Simulation summary

With optB88-vdW//r²SCAN+rVV10, we obtain for the reaction O-H* + Ru(EtCp)2 → O-Ru(EtCp)* + EtCpH (Ru(EtCp)2 = bis(ethylcyclopentadienyl)ruthenium) on TiN(111), with a full layer of O in the places of the next N, and H on one O in three (0.93 nm² cell) (remark: r2SCAN+rVV10 missed its lab check on barriers; a higher saddle may lie on the way; crowded by its periodic images; the path was followed in a higher electronic state; the saddle covers only part of the step) an activation barrier (from the adsorbed state) of 2.00 eV and a transition-state energy (relative to the separated reactants) of 0.56 eV.
Calculations on the surface reaction RhCl(PF<sub>3</sub>)(ads) → RhCl(ads) + PF<sub>3</sub>(ads) on CN-covered Rh(111) (2.0 CN per nm²) (cell cross-section 1.01 nm^2) with RPBE//rev-vdW-DF2 (remark: the barrier may be too high, as the path starts above the reactants' lowest state) yield an activation barrier from the adsorbed reactant of 1.26 eV, a reverse activation barrier from the separately adsorbed products of 1.72 eV and an energy of the transition state less that on the clean surface, both relative to the gas of 0.25 eV.
With r²SCAN+rVV10, we obtain for the α-MoO<sub>3</sub>(010)-supported Cu_2 cluster (bare support) (most favorable adsorption geometry found, cluster unreacted with the surface) (remark: this method missed its lab check; may include a change of the surface itself; the program warned about an electronic state) a binding energy per atom against isolated adatoms (positive if bound) of 0.12 eV and an energy to detach one atom as an isolated adatom of 0.24 eV.
With rev-vdW-DF2//r²SCAN+rVV10, we obtain for the reaction 1/2 Cl2(g) → Cl(surface) on Ag(100) + 9.0 Cl/nm² (adsorbed on the bare surface) (1.33 nm^2 surface supercell) (remark: r2SCAN+rVV10 missed its lab check; a rebuilt layer, which a real surface needn't reach) a mean reaction energy (from zero up to this coverage) of -1.45 eV and a mean reaction energy (from 6.0 per nm² up to this coverage) of -0.81 eV.
Calculations on an O atom (of a hydroxyl; neighbours Zn at 2.04 Å (which has 4 O), In at 2.20 Å (6 O), Zn at 2.25 Å (4 O); H at 0.965 Å; 0.97 Å from the defect) at interstitial H (charge +1; as a hydroxyl; nearest metals Zn at 2.6 Å, In at 2.7 Å, Zn at 2.8 Å, In at 2.9 Å and In at 3.2 Å) in amorphous indium-zinc oxide (5:1 In:Zn) with LAK ΔSCF on r²SCAN geometries (remark: a learned potential made the glass; without the cell's charged background, about 0.2 eV higher per unit of positive charge) yield a core-level O 1s binding-energy shift (relative to its element's mean in the defect-free film) of 2.39 eV.
Calculations on the bimolecular surface reaction of MoO<sub>2</sub>Br<sub>2</sub> and SiH<sub>3</sub> adsorbates to MoO<sub>2</sub>Br and SiH<sub>3</sub>Br adsorbates on the (110) face of molybdenum with r²SCAN+rVV10//rev-vdW-DF2 (remark: this method puts whole depositions too far uphill) yield a reaction energy (each species adsorbed separately) of 1.02 eV.
With r²SCAN+rVV10, we obtain for SiMe3(NMe2) adsorbed on hydroxylated wurtzite ZnO(10-10), with 3.0 terminal OH, 3.0 bridging OH and 3.0 H2O per nm² (coverage 0.75 per nm², intact) a net Bader charge on the adsorbate of 0.05 e and a vacuum level shift on adsorption of -0.34 eV.
With rev-vdW-DF2, we obtain for MoH_ads + H_ads -> Mo_ads + H<sub>2</sub>_ads on Mo<sub>3</sub>Si(110) (Si-terminated) (remark: the saddle is only one stage's, and another may be higher; DFT didn't follow the whole path) a Mo-H distance in the transition state (breaking bond) of 1.76 Å, a H-H distance in the transition state (forming bond) of 1.44 Å, a magnitude of the transition state's imaginary frequency (rigid slab) of 296 cm-1, a net Bader charge on the adsorbate in the transition state of -0.17 e and a zero-point correction to the forward barrier of -0.07 eV.
Calculations on the etch step (*O)3Si(OH) + HF(g) + NH3(g) → (*O)2SiF(OH) + *OH + NH3(g) (HF breaking the Si-O back bond, with NH3 as the proton's relay) on α-quartz SiO2(10-10) with 7.6 vicinal silanols per nm² (supercell cross-section 1.31 nm²) with r²SCAN+rVV10 yield a length of the new Si-F bond in the product of 1.59 Å and a length of the new O-H bond in the product of 0.98 Å.
Calculations on an m-HfO<sub>2</sub> (011) slab in vacuum (P21/c, 10 cation layers) (unpassivated) with r²SCAN on r²SCAN+rVV10 geometries (remark: not checked against measurements) yield a surface energy (mean of both faces) of 1.8 J/m2, an energy relative to the bulk monoclinic (P21/c) phase of 407.7 meV per cation and a magnitude of the difference between its faces' vacuum levels of 0.00 eV.
With DFT-r2SCAN, we obtain for a Ga atom (with a share of the trapped electrons; neighbours O at 1.87, 1.87 and 1.93 Å; nearest metal Zn at 2.32 Å; 3.42 Å from the defect) at an O vacancy holding one H (charge -1; as H on metal; the missing O was bonded to 1 In and 2 Zn; nearest metals Zn at 1.9 Å, In at 2.4 Å, Zn at 2.8 Å, Ga at 3.2 Å and Ga at 3.4 Å) in low-density a-InGaZnO<sub>4</sub> model with ρ = 5.24 g·cm⁻³ (remark: a learned potential made the glass; metals trap two of the electrons, and in HSE06 such forms are almost never as stable as charge +1) a gain of s electrons in the atom's sphere (relative to the same atom without the defect) of 0.09.
With PBEsol ΔSCF on r²SCAN+rVV10 geometries, we obtain for a Ta atom (bonded to 5 Cl, and to 3 Ru of the surface) of intact adsorbed TaCl5 on bare Ru(0001) slab (surface coverage 0.99 nm⁻²) (remark: not checked against measurements; less sure for a transition metal in a compound) a core-level Ta 4f7/2 binding-energy shift (relative to Ta bonded to 5 Cl in gaseous TaCl5, after adding the adsorbate-free surface's work function) of -4.28 eV.
Calculations on Ce on Mg's site in MgO in Fm-3m with G₀W₀@r²SCAN + r²SCAN relaxation energies (remark: less sure for a partly filled d or f shell; an unsure finite-size correction; the host's gap may be too narrow; not converged with the cell's size; not checked against measurements) yield a transition level above valence band (+2/+1) of 3.57 eV.
Calculations on an O vacancy near the interface of amorphous ZrO2 on amorphous SiO2 (1.2 Å into the amorphous ZrO2 from interface 1, total charge +1, reaction: H in the O vacancy → the vacancy + H on a nearby anion) with DFT-HSE06 (remark: one path at one site in one model; an end point may not be fully relaxed; more than one step, with one saddle converged; the products have a lower arrangement; not checked against measurements) yield a reverse barrier of 0.28 eV.
With r²SCAN + harmonic transition-state theory, we obtain for a N3≡Ga• dangling bond near the SiO<sub>2</sub>/GaN polar-face interfaces (0.7 Å into the GaN from interface 1, the Ga face, (0001), of GaN against SiO2, total charge +1, reaction: Ga-H + H on an anion → bare Ga + H2) (remark: one path at one site in one model; only H's modes are counted, with one too many at the saddle; no tunnelling; not checked against measurements) a kinetic isotope effect on the forward rate, hydrogen over deuterium (at 125 °C) of 1.5 and a kinetic isotope effect on the forward rate, hydrogen over deuterium (at 400 °C) of 1.2.
Calculations on one H2O molecule on free-standing monolayer h-BN with a divacancy with rev-vdW-DF2 on r²SCAN+rVV10 geometries (remark: r2SCAN+rVV10 missed its lab check on the few such cases measured; bonds of the sheet break open; one such state, which may not be the lowest) yield an energy relative to the free gas (dissociated and chemisorbed) of -8.77 eV.